Calculated properties

Formula, Symmetry, Method, States at Fermi level with spin-orbit coupling [per eV per atom]
Ni3Bi2Se2, #166, DFT (r2SCAN), 0.54
Pd2Cu2Au5, #2, DFT (r2SCAN), 0.29
Mg2ZrRh4Sn, #123, DFT (r2SCAN), 0.26
LiThBiS, P4/nmm, DFT (r2SCAN), 0.006